am-InGaZnO4, Zn atom (bonded to 5 O; 3.69 Å from the defect) at an O vacancy holding two H (charge +2; as one H on metal and a hydroxyl; the missing O was bonded to 3 In and 1 Ga; nearest metals In at 2.1 Å, In at 2.2 Å, Ga at 2.3 Å, In at 2.4 Å and Ga at 3.4 Å)
functional: LAK on r2SCAN geometries
remark: such values missed their lab check; a learned potential made the glass
zinc-67 quadrupolar coupling C_Q: -22.9 MHz

(110) CuI surface, reaction Cu* + I* + CO(g) → Cu vacancy + CuI(CO)(g) at a top Cu atom (originally bonded to 3 I), simulation cell with a 1.52 nm² cross-section parallel to the surface
functional: rev-vdW-DF2//r2SCAN+rVV10
remark: not checked against measurements; includes a rearrangement of the surface; the vacancy's form may be peculiar to r2SCAN+rVV10
ΔE_rxn per atom removed (overall reaction): 1.27 eV

HfZrO4 (HZO) (Pc), Cu_Hf center, polar orthorhombic phase, Hf and Zr in alternate (001) planes, charge 0, spin 3/2, about C1 symmetry, nucleus: Zr with 7 O at 2.03 to 2.29 Å, 3.62 Å from the atom with the most spin
functional: DD-PBE0 on HSE06 geometries
remark: hardly checked against measurements for such a metal; a lower, rearranged state exists; the isotropic part is numerically unsure by about 3 MHz; the isotropic part lacks core polarization
isotropic component of the ⁹¹Zr hyperfine tensor: -3.36 MHz

L12 ZrRh3
functional: PBEsol
a: 3.905 Å
measured: a = 3.928 Å (Cu3Au-type, zirconium-rich limit of homogeneity range)

a-SiO2 (4.1 OH/nm²), HfCl4 adsorbed on a full inhibitor layer of 1,3-dimethylimidazol-2-ylidene (bound by IMe + H* → C5H9N2*; 0.7 per nm²), cell footprint 1.45 nm²
functional: transition-state theory on ωB97M-V//r2SCAN+rVV10
remark: not checked against measurements; one patch of a glass that a learned potential made; the slab has a lower form; with estimated vibrations
Arrhenius E_des for intact molecular desorption at 250 °C: 2.53 eV
lg(k_des/s⁻¹), molecular desorption, T = 150 °C: -12.1
lg(k_des/s⁻¹), molecular desorption, T = 250 °C: -6.4
lg(k_des/s⁻¹), molecular desorption, T = 350 °C: -2.5

bare Ru(0001) surface, reaction [C4H11O3P]* + Ru(PhEt)(Et-chd) → [C4H11O3P]Ru(PhEt)* + Et-chd (Ru(PhEt)(Et-chd) = (1-ethyl-1,4-cyclohexadiene)(ethylbenzene)ruthenium) at a full inhibitor layer of butylphosphonic acid (bound by BuPO3H2 → PC4H10O3* + ½ H2; 5.7 per nm²), 1.57 nm² periodic slab, gas held at 10 Pa
functional: transition-state theory on rev-vdW-DF2//r2SCAN+rVV10
remark: not checked against measurements; from a constrained structure, not a true saddle; its electronic state is in doubt; the reference layer relaxed to a lower form; with estimated vibrations
log10 of the reaction probability at 250 °C: -66.4

atomic Cl adsorbed on GaN(10-10), with one F on each top Ga and one H on each top N, adsorbate surface density 1.01 × 10¹⁸ m⁻²
functional: r2SCAN+rVV10
surface distortion energy: 0.03 eV
adsorbate-slab interaction energy, excluding deformation energies: -0.44 eV
non-local van der Waals contribution to the adsorption energy: -0.12 eV
ΔZPE_ads: 0.01 eV
highest harmonic wavenumber of the adsorbate: 103 1/cm

SiBr4(ads) on NbSi2(10-12) with Si termination
functional: RPBE//rev-vdW-DF2
remark: the same calculation in rev-vdW-DF2 missed its lab check
surface binding energy of the adsorbate, Eb (negative if bound): 0.27 eV
ΔEf (vs. HBr(g), SiH4(g), H2(g)): -2.37 eV

CHNC(CH3)NC/Ir(111) adsorption system
functional: rev-vdW-DF2
minimum adsorbate–surface C–Ir distance: 2.03 Å
minimum adsorbate–surface N–Ir distance: 1.99 Å
r_max(C–N), adsorbate-internal bonds: 1.38 Å
C-C bond length of the adsorbed species: 1.49 Å

elementary step *AlF + *H → *Al + *HF over Mo(110)
functional: harmonic transition-state theory on RPBE//rev-vdW-DF2
lg(kf/s⁻¹) at 200 °C, site-normalised, unit coverages: -12.4
lg(kf/s⁻¹) at 300 °C, site-normalised, unit coverages: -7.7
lg(kf/s⁻¹) at 400 °C, site-normalised, unit coverages: -4.4
base-10 logarithm of the per-site reverse rate constant in s⁻¹ at 300 °C and unit coverages: 13.1

ZnO (zinc oxide), Cu_Zn–V_O center, charge +2, spin 1/2, about Cs symmetry, nucleus: Cu with 3 O at 1.85 to 1.89 Å, part of the defect and with the most spin
functional: DD-PBE0 on HSE06 geometries
remark: not checked against measurements
⁶³Cu quadrupole coupling constant CQ: 40.0 MHz

surface decomposition of CH2NH2* to CH2NH* + H* on the Si termination of Mo3Si(110)
functional: optB88-vdW//rev-vdW-DF2
remark: the same calculation in rev-vdW-DF2 missed its lab check
transition-state energy relative to the adsorbed reactant: 1.34 eV

diamond (carbon), Ge_C–V_C center, lowest-energy structure taken separately for each charge
functional: HSE06
minimum principal component of the elastic dipole tensor for q = 0 (positive = expansive): -13.5 eV
second-largest principal component of the elastic dipole tensor for charge state 0 (positive if the defect expands the lattice): 29.7 eV
largest principal value of the elastic dipole tensor in charge state 0 (positive for lattice expansion): 29.7 eV

Si (silicon), Au_Si–C_i center, charge 0, spin 3/2, about Cs symmetry, nucleus: Si with 4 Si at 2.34 to 2.36 Å, 3.2 Å from the atom with the most spin, mean of 2 alike
functional: PBEsol on HSE06 geometries
remark: a state with opposed spins is lower; the ground state is unsure; not a gapped ground state in this method
net spin within the atom's Voronoi cell: 0.038 electrons

H2_ads → 2 H_ads on Rh(111) (PF3 precoverage = 3.0 nm⁻²), 1.01 nm² of surface per periodic cell
functional: harmonic transition-state theory on RPBE//rev-vdW-DF2
base-10 logarithm of the per-site reverse rate constant in s⁻¹ at 300 °C and unit coverages: 9.8
log10 of the reactive uptake coefficient at 300 °C, excluding site blocking by the layer: -0.1

rutile TiO2 with 1 Al for Ti and 1 interstitial H in 8 formula units, lowest arrangement found, stress-free, space group P1, the ideal rutile cell's axes a ≤ b
functional: r2SCAN+rVV10
remark: not checked against measurements
a: 4.521 Å
cell parameter along the b axis: 4.637 Å
c-axis lattice constant: 2.942 Å
Vf.u.: 30.84 Å³
maximum absolute deviation of the lattice angles α, β, γ from 90°: 0.8 degrees